DFT results

## 3C-silicon carbide, Al dopant on a Si site, charge -1, no free-carrier scattering, 1e20 defects/cm³
r²SCAN + T-matrix and Boltzmann transport results
remark: this method missed its lab check on dopants that give free carriers
phonon thermal conductivity at 300 K with the defect's mass mismatch but unchanged force constants: 504 W m-1 K-1

## Langmuir–Hinshelwood step acac(ad) + O(ad) → CH₃C(O)CHC(CH₂)O(ad) + OH(ad) on Rh(111), acac: acetylacetonate
r²SCAN+rVV10//rev-vdW-DF2 results
remark: not checked against measurements; the slab's lower magnetic state isn't used
reaction energy for separately adsorbed reactants and products: -0.12 eV

## dissociative ionization of gaseous GaCl(OH) to GaCl⁺ + OH + 2e⁻ by electron impact
r²SCAN-D4//ωB97X-D3(BJ) results
remark: not checked against measurements
0 K thermochemical threshold energy: 12.02 eV

## bare Ru(0001), reaction Ru(tmm)(CO)3 → Ru(tmm)(CO)2* + CO* (Ru(tmm)(CO)3 = tricarbonyl(trimethylenemethane)ruthenium) at a full inhibitor layer of methanethiol (bound by MeSH → CH3S* + ½ H2; 6.3 per nm²), 1.57 nm² cell
rev-vdW-DF2//r²SCAN+rVV10 results
remark: not checked against measurements; a spectator ligand has slipped on or left its metal; the inhibitors move aside, over an unknown barrier
final-state energy with products adsorbed, relative to reactants at infinite separation: 0.46 eV

## ferroelectric LiTaO3 in R3c, Ti on Li's site
DD-RSH-CAM results
remark: this method missed its lab check on levels
zero-phonon energy for hole capture at a centre of charge +2: 4.23 eV
reorganisation energy λ for hole capture by a centre of charge +2: 1.35 eV
mean phonon energy of the q → q + 1 hole-capture transition with q = +2: 77 meV
lower bound to the Huang-Rhys S factor for hole capture at a centre in charge state +2: 17.7
crossing-point barrier for nonradiative multiphonon hole capture by the center in charge state +2: 1.52 eV
E_em (radiative h⁺ capture, initial charge +2): 2.87 eV

## OH-terminated amorphous Al₂O₃ (7.2 OH nm⁻²), MoOF4 adsorbed on a full inhibitor layer of (dimethylamino)trimethylsilane (bound by SiMe3(NMe2) + H* → SiC3H9* + C2H7N; 2.7 per nm²), less one molecule per cell,, 1.11 nm² cell
rev-vdW-DF2//r²SCAN+rVV10 results
remark: not checked against measurements; one patch of a glass that a learned potential made; the slab has a lower form
molecular adsorption energy (negative if bound): -1.22 eV

## CuAu-type InGaAs₂, Ag diffusing interstitially, an ordered alloy, path: the lowest for long-range travel, charge +1
DFT-r2SCAN results
remark: not checked against measurements
E_m: 0.32 eV

## gas-phase dissociative electron attachment e⁻ + GeH2Et → GeH2⁻ + C2H5
r²SCAN-D4//ωB97X-D3(BJ) results
remark: not checked against measurements
0 K thermochemical threshold energy: 0.71 eV

## amorphous Si₃N₄ with 4.3×10¹⁴ cm⁻² NH₂ and 4.3×10¹⁴ cm⁻² NH, reaction N-H* + Si(nPr)Cl3 → N-Si(nPr)Cl2* + HCl (Si(nPr)Cl3 = trichloro(propyl)silane), 1.16 nm² cell
HSE06-D3(BJ)//r²SCAN+rVV10 results
remark: not checked against measurements; its edge-sharing tetrahedra may be unusually reactive; one patch of a glass that a learned potential made; the slab has a lower form
final-state energy with products adsorbed, relative to reactants at infinite separation: -0.55 eV
overall energy change of reaction from isolated reactants to isolated products: -0.25 eV
energy cost of desorbing the volatile by-product: 0.31 eV

## cubic molybdenum (Mo) in Im3̄m, #229, substitutional Zn (Mo site) at the 1/2⟨111⟩ dislocation of edge character, Burgers vector 1/2⟨111⟩, line along ⟨112⟩, glide plane (110), one defect per 7.7 Å of line
r²SCAN on PBEsol geometries results
remark: this method missed its lab check in other metals
binding energy to the dislocation (positive = attractive): 0.85 eV

## reaction (Cp)* → CHCHCHCHCH* on Si-terminated NbSi2(10-12)
rev-vdW-DF2 results
remark: this method missed its lab check
energy barrier for the surface reaction from the adsorbed initial state: 1.23 eV

## reduced-density amorphous InGaZnO₄ (ρ = 4.75 g cm⁻³), Ga atom (neighbours O at 1.84, 1.85, 1.86 and 1.95 Å; nearest metal Ga at 3.20 Å; 1.86 Å from the defect) at an O vacancy (charge +2; the missing O was bonded to 1 In and 2 Ga; nearest metals Ga at 1.9 Å, Ga at 2.0 Å, In at 2.4 Å, Ga at 3.3 Å and Ga at 3.5 Å)
DFT-r2SCAN results
remark: not checked against measurements; a learned potential made the glass; without the cell's charged background, about 0.2 eV higher per unit of positive charge; with the core hole its sign may differ
initial-state Ga 1s core-level binding energy shift relative to the Ga average in the defect-free film: 0.53 eV
Ga 1s binding energy shift in the initial-state approximation, relative to the same atom without the defect: 0.89 eV

## HfO₂(1̄11) (monoclinic, hydroxylated, 2.3 terminal OH nm⁻² + 2.3 bridging OH nm⁻²), surface Hf atom (bonded to 6 O, and to Cl of the adsorbate; 1.6 Å below the adsorbate-free surface's top heavy atom; one of 2 alike) beside the adsorbed product of the step O-H* + Si(nPr)Cl3 → O-Si(nPr)Cl2* + HCl, coverage 0.76 per nm²
r²SCAN ΔSCF on r²SCAN+rVV10 geometries results
remark: its lab check passed, but had no case like this; the product may have lower forms; less sure for a transition metal in a compound
Hf 4f7/2 BE shift from the substrate signal: 0.22 eV
ΔBE_initial(Hf 4f7/2) vs. substrate peak: 0.15 eV
final-state (screening) contribution to the Hf 4f7/2 binding energy shift from the substrate line: 0.07 eV

## amorphous 2:1:3 indium-gallium-zinc oxide, Zn atom (neighbours O at 1.96, 1.99 and 2.08 Å; H at 1.61 Å; nearest metal Zn at 2.89 Å; 1.61 Å from the defect) at an O vacancy holding one H (charge -1; as H on metal; the missing O was bonded to 1 In and 2 Zn; nearest metals Zn at 1.9 Å, Zn at 2.2 Å, In at 2.4 Å, In at 2.8 Å and Zn at 3.1 Å)
DFT-r2SCAN results
remark: not checked against measurements; a learned potential made the glass; it may ionize in a larger cell; metals trap two of the electrons, and in HSE06 such forms are almost never as stable as charge +1; without the cell's charged background, about 0.2 eV higher per unit of positive charge; with the core hole its sign may differ
initial-state Zn 1s core-level binding energy shift relative to the Zn average in the defect-free film: 0.61 eV
Zn 1s binding energy shift in the initial-state approximation, relative to the same atom without the defect: -0.64 eV

## cubic copper (Cu) in Fm3̄m, #225, lanthanum replacing copper at the intrinsic stacking fault on the (111) plane
DFT-r2SCAN results
remark: not checked against measurements
ΔE_seg (site adjacent to the fault plane, nearest position, negative = segregation favored): -0.131 eV

## SnO₂ (P42/mnm) doped on the Sn site at an atomic ratio Ti/(Ti + Sn) = 3.12% (8.6×10²⁰ cm⁻³), periodic array of neutral dopants, at the undoped r2SCAN lattice, no spin-orbit coupling
HSE06 on r²SCAN geometries results
remark: not checked against measurements
number of free carriers per dopant atom in the host bands: 0.00
theoretical band gap E_g of the undoped host: 2.827 eV
theoretical energy gap between the highest occupied and lowest unoccupied bands of the doped cell on the k-point mesh: 2.900 eV